DFT results

compound, symmetry, method, calculated least direct gap [eV], calculated band gap with spin-orbit coupling [eV]
Li2BaTe2, I4/mmm, HSE06, 2.03, 1.83